r²SCAN with the gap of HSE06, with independent particles predicts that X1-lanthanum oxyorthosilicate has an Im(ñ) of the film at 193 nm of 0.05 and a 193 nm refractive index (RI) of the film of 2.41.

r²SCAN with the gap of HSE06, with independent particles predicts that O12OsSc6 (space group #148) has an Im(ñ) of the film at 193 nm of 0.30 and a 193 nm refractive index (RI) of the film of 2.60.

r²SCAN, with independent particles gives Mo3Si3W2 (space group #72) an Im(ñ) of the film at 193 nm of 2.11, a 193 nm refractive index (RI) of the film of 2.19 and a layer thickness d (OD = 3, λ = 193 nm) of 49 nm.

r²SCAN with the gap of HSE06, with independent particles gives rhombohedral barium titanate an Im(ñ) of the film at 193 nm of 1.39 and a 193 nm refractive index (RI) of the film of 1.72.

r²SCAN+rVV10, with independent particles predicts that GeLa4SbTe2 (space group #10) has an Im(ñ) of the film at 193 nm of 2.11 and a 193 nm refractive index (RI) of the film of 1.60.

r²SCAN+rVV10, with independent particles predicts that CaNi2Ge2 (space group I4/mmm) has an Im(ñ) of the film at 193 nm of 1.77 and a 193 nm refractive index (RI) of the film of 1.74.

r²SCAN+U with the gap of HSE06, with independent particles gives 3R-copper aluminum oxide an Im(ñ) of the film at 193 nm of 1.40 and a 193 nm refractive index (RI) of the film of 1.39.

r²SCAN, with independent particles predicts that B4Mo3Ti3 (space group #38) has an Im(ñ) of the film at 193 nm of 2.45, a 193 nm refractive index (RI) of the film of 1.79 and a layer thickness d (OD = 3, λ = 193 nm) of 43 nm.